Computed values

HSE06 gives MnV2S4 (space group P-1) (remark: not the ground state; doubtful: it includes the strain energy of another functional's geometry) a heat of formation of -1.1 eV/atom.